Calculated properties

| Formula | Space group | Case | Functional | Remark | Result |
|---|---|---|---|---|---|
| Al2CTe | I-42d | - | HSE06+SOC | - | relaxation-time-normalized electrical conductivity of the undoped crystal parallel to the a axis at 900 K 0.0032 ×10¹⁸ per Ω m s; undoped conductivity σ along lattice vector c divided by scattering time τ at 900 K 0.0020 ×10¹⁸ per Ω m s |
| NZP-type SrTi4(PO4)6 | - | holes in the valence band | HSE06+SOC | The holes are so heavy that they may hop rather than move in bands, which the calculation assumes | peak relaxation-time-normalized power factor at 300 K 5.2 ×10¹⁰ W/(m K² s); peak relaxation-time-normalized power factor at 600 K 4.5 ×10¹⁰ W/(m K² s); peak relaxation-time-normalized power factor at 900 K 4.5 ×10¹⁰ W/(m K² s) |